Computed values

When (V, N)-codoped ZrO2 in the antipolar Pbca structure (6.25% cation and 3.12% anion substitution, respectively) (zero external stress, random alloy modelled by one Zr30V2O62N2 SQS) is calculated with r2SCAN+rVV10, the average effective coordination number of V is 2.9, the d_mean(V), bond length is 1.801 Å, the average effective coordination number of Zr is 6.8, the d_mean(Zr), bond length is 2.147 Å, the average effective coordination number of O is 3.4 and the d_mean(O), bond length is 2.140 Å.